Calculations on HCOOH(ad) → HCOO(ad) + H(ad) on Cp/Ir(111) (Cp precoverage 1.9 × 10¹⁴ cm⁻²) (1.61 nm² cell) with optB88-vdW//rev-vdW-DF2 (remark: the same calculation in rev-vdW-DF2 missed its lab check on clean surfaces' barriers; the layer has a lower arrangement that the search missed; any barrier to entering the layer is left out) yield an energy of the transition state relative to the gas-phase reactant of -0.49 eV.
With HSE06-D3(BJ)//r2SCAN+rVV10, we obtain for the reaction Sn* + 4 F* + C2H6(g) → Sn vacancy + SnF3(C2H5)(g) + HF(g) at a top Sn atom (originally bonded to 6 F) on SnF4(001) surface (1.65 nm² cell) (remark: r2SCAN+rVV10 missed its lab check on which materials etch) an overall reaction energy per atom removed of 4.20 eV.
With r2SCAN, we obtain for diffusion of the pair of substitutional Si and a vacancy on Rh sites along the Σ3 (112)[1-10] symmetric tilt grain boundary in CsCl-type RhAl (remark: not checked against measurements; the defect's lowest form includes an antisite, and might come apart) a segregation energy from the same defect in bulk RhAl (negative if bound) of -1.77 eV.
Calculations on the band of the antisymmetric N-H stretch of weakly hydrogen-bonded NH2 bonded to Si (3 modes per cell) at the reacting site before the step N-H* + Si(nPr)(OMe)3 → N-Si(nPr)(OMe)2* + MeOH on (0001) face of beta-Si3N4 carrying 6.0 NH2 sites and 6.0 NH sites per nm² (1.5 nm² cell) with r2SCAN+rVV10 (remark: such values missed their lab check in r2SCAN+rVV10; rough for a hydrogen-bonded group) yield an anharmonic wavenumber (Morse estimate) of 3441 cm-1.
Calculations on one impact of a neutral 50 eV Ar atom on bare TiN(100) slab (incident along the normal, aimed at a point 0.1 Å from the middle of the widest gap between the top atoms, on a line that passes 1.40 Å from N at the top and 1.58 Å from N at the top, slab at 0 K, depths below the host's highest atom, negative above it) with r2SCAN molecular dynamics (remark: one trajectory, not a mean) yield a depth of the projectile (at 0.8 fs) of -3.82 Å, a depth of the projectile (at 5 fs) of -3.17 Å, a depth of the projectile (at 9.2 fs) of -2.52 Å, a depth of the projectile (at 13.4 fs) of -1.87 Å, a depth of the projectile (at 17.8 fs) of -1.23 Å and a depth of the projectile (at 22.8 fs) of -0.59 Å.
Calculations on a Si substitutional on Hf complexed with an Y substitutional on Hf (Si_Hf–Y_Hf) in polar orthorhombic hafnia (Pca2_1, orthorhombic) (in its lowest form at each charge) with HSE06 (remark: the pair may not be bound; not checked against measurements) yield a change in formation energy at a hydrostatic volume change of -1.5% (charge -3, Fermi level at the valence band top) of 338 meV, a change in formation energy at a hydrostatic volume change of +1.5% (charge -3, Fermi level at the valence band top) of -324 meV, a change in formation energy at -2% biaxial strain in the (001) plane (charge -3, Fermi level at the valence band top) of 603 meV, a change in formation energy at +2% biaxial strain in the (001) plane (charge -3, Fermi level at the valence band top) of -715 meV, a change in formation energy at -1% strain under uniaxial stress along [100] (charge -3, Fermi level at the valence band top) of 52 meV and a change in formation energy at +1% strain under uniaxial stress along [100] (charge -3, Fermi level at the valence band top) of -70 meV.
Calculations on a single W adatom on the Cu(111) surface alloy with 25 at.% Ag in the outermost layer with transition-state theory on RPBE with r2SCAN+rVV10's prefactor (remark: not checked against measurements; the added element's arrangement is assumed) yield a rate per path of hopping in the easiest direction (25 °C) of 23000 s⁻¹, a rate per path of hopping in the easiest direction (100 °C) of 900000 s⁻¹, a rate per path of hopping in the easiest direction (250 °C) of 5.8e+07 s⁻¹ and a rate per path of hopping in the easiest direction (400 °C) of 5.9e+08 s⁻¹.
With r2SCAN with a full core hole, we obtain for an O atom (neighbours Ga at 1.86 Å (which has 4 O), Ga at 1.88 Å (4 O), Ga at 1.96 Å (3 O); 2.9 Å from the defect) at an O vacancy (charge 0; the missing O was bonded to 3 Ga; nearest metals Ga at 1.4 Å, Ga at 1.5 Å, Ga at 2.3 Å, Ga at 2.7 Å and Ga at 3.4 Å) in indium gallium oxide (amorphous, 1 In per 5 Ga) (remark: such values missed their lab check; a learned potential made the glass; includes a lasting rearrangement of the glass) a shift of the onset of the O K-edge absorption (relative to the same atom without the defect) of 0.03 eV and a shift of the centroid of the O K-edge absorption (relative to the same atom without the defect) of -0.17 eV.
Calculations on the band of the Si-O stretch of OH bonded to Si (mixed with the bend of OH bonded to Si; motion of the slab's own bonds; the lower in wavenumber of 2 such; 2 modes per cell) at the reacting site after the step O-Ru(C5H5)* + H2O + H2O → O-Ru(OH)* + CpH + H2O (earlier: RuCp2 binds at O-H and loses Cp as CpH) on α-cristobalite SiO2(101) with 4.9 single silanols per nm² (1.6 nm² cell) with rev-vdW-DF2 (remark: not checked against measurements; the product may have lower forms) yield an infrared intensity (per cell, field normal to the surface) of 90 km/mol.
With LDA, we obtain for antiferroelectric orthorhombic (Pbca) Hf0.5Zr0.5O2 doped with nitrogen at 3.12% of the anion sites and compensated by vacancies at 1.56% of the oxygen sites (clamped to the polar phase's (111) plane at +2% biaxial strain, in its own lowest orientation, one quasi-random Hf16Zr16O61N2 cell) (remark: not checked against measurements) an energy relative to the polar Pca21 film of -6.9 meV per formula unit.
With r2SCAN, we obtain for MgZnO2 (Pmc21) with Zr on 12.5% of the Mg sites (2.6×10²¹ cm⁻³) (ordered alloy, periodic array of neutral dopants, at the undoped r2SCAN lattice, a competing form, site symmetry m) (remark: not checked against measurements) an energy relative to the preferred form with site symmetry m of 0.27 eV, a mean nearest-neighbor distance of Zr of 1.984 Å, a shortest nearest-neighbor distance of Zr of 1.982 Å, a longest nearest-neighbor distance of Zr of 1.987 Å and a displacement of Zr from the lattice site of 0.14 Å.
Calculations on a Zn atom (neighbours O at 1.94, 1.95, 1.99 and 2.04 Å; nearest metal Zn at 2.76 Å; 2.49 Å from the defect) at interstitial H (charge +1; as a hydroxyl; nearest metals Zn at 2.2 Å, Zn at 2.4 Å, Zn at 2.5 Å, Zn at 2.6 Å and Zn at 3.0 Å) in indium zinc oxide (amorphous, 1 In per 5 Zn) with r2SCAN (remark: not checked against measurements; a learned potential made the glass; includes a lasting rearrangement of the glass; without the cell's charged background, about 0.2 eV higher per unit of positive charge; with the core hole its sign may differ) yield an initial-state Zn 1s binding-energy shift (relative to its element's mean in the defect-free film) of 0.29 eV and an initial-state Zn 1s binding-energy shift (relative to the same atom without the defect) of 0.46 eV.